First-principles data

| crystal | space group | case | functional | remark | result | observed |
|---|---|---|---|---|---|---|
| berndtite (SnS2) | P-3m1, trigonal | - | PET-MAD-S 1.6+D3(BJ) (machine-learned potential) | - | volume 22.9 Å³ per atom | - |
| cubic Ni-Ru-Al compound NiRu3Al4 | Im-3m, cubic | cobalt dopant on a nickel site, 1-in-4 replacement | DFT (LDA) | doubtful: it includes the strain energy of another functional's geometry | substitution energy E_sub 0.38 eV | - |
| monoclinic cesium potassium chloride (CsKCl2) | P21/m, monoclinic | neutral missing chlorine atom (7-fold site), supercell size: 32 atoms, reference: pure elements | DFT-PBEsol | - | defect formation enthalpy ΔHf 4.24 eV | - |
| NiO | P42/mmc | - | DFT-PBEsol | - | enthalpy of formation -0.91 eV per atom | NiO (Fm-3m): formation enthalpy -244 kJ/mol (298 K) |